PtPd4RuSi3 (space group No. 38) / MACE-MPA-0 (machine-learned potential) / bulk modulus 186 GPa
SnAt2 (space group No. 166) / rVV10 / bulk modulus 18 GPa
LaCuO3 (space group Pm-3m) / PBEsol / bulk modulus 193 GPa
IrSi2 (space group No. 225) / r2SCAN / bulk modulus 199 GPa